{"compound": "MgNi2AgGe2", "space_group": "Pmn2_1, no. 31", "method": "PBE", "d_max from Ag to its first coordination shell [Å]": 3.526}
{"compound": "Ag5PS4Cl2", "space_group": "Amm2, no. 38", "system": "+2% uniaxial strain along [001]", "method": "PBEsol", "d_max from Ag to its first coordination shell [Å]": 2.598, "mean ε_trans [%]": -0.726}